First-principles data

SiC [F4̄3m], 30-degree Shockley partial, Burgers vector 1/6⟨112⟩, line along ⟨110⟩, glide plane (111), core structure: shuffle set, without the glide set's core column, dipole array with cores 14 Å apart by HSE06 on r²SCAN geometries (remark: not checked against measurements; the cell has little or no gap, so it may not be converged) => total energy per unit length of dislocation line, E_core + E_el + E_SF, C/Si core average 1.876 eV/Å
Zn-O bond cleavage in Zn(OH)(H₂O)₂-OGa(OH)₂(H₂O) (a cluster model for In, Ga, Zn or Sn oxides such as IGZO or ITO) by aqueous HF, 3 further explicit waters, etchant at 1 mol/L, a path on which the metal first binds the new group by PBE0-D3(BJ)/SMD//B3LYP-D4 (remark: this method missed its lab check; includes the metal's uptake of water; the metal may hold too few waters; forms with a further bridge, which can be much lower, were left out) => Gibbs energy change ΔG for forming the prereaction complex from the separated reactants at 25 °C -30.4 kJ/mol, first transition-state free energy referenced to the reactants at infinite separation (zinc–fluorine bond formation, 25 °C) -12.5 kJ/mol, G_rel of the intermediate after coordination of a new non-water ligand to the metal and before bond cleavage (25 °C, reference: separated reactants) -35.3 kJ/mol, Gibbs energy of the Zn–O cleavage transition state (TS2) at 25 °C measured from the reactants at infinite separation -7.7 kJ/mol, Gibbs energy ΔG of the post-reactive complex relative to the reactants at infinite separation (25 °C) -31.1 kJ/mol
SiH(NMe2)3 adsorbed on Ir(111), with a quarter layer of O in fcc hollows (2×2), coverage 0.98 per nm², intact by rev-vdW-DF2 (remark: at best metastable, as a reacted form is lower in r2SCAN+rVV10) => minimum H-Ir distance between adsorbate H and surface Ir 1.73 Å
amorphous Si₃N₄ film surface with NH₂ and NH site densities of 4.3 and 4.3 nm⁻², respectively, (benzene)(1,3-cyclohexadiene)ruthenium adsorbed, 1.16 nm² cell by HSE06-D3(BJ)//r²SCAN+rVV10 (remark: not checked against measurements; one patch of a glass that a learned potential made; the slab has a lower form) => E_ads of the molecule (negative = bound) -1.03 eV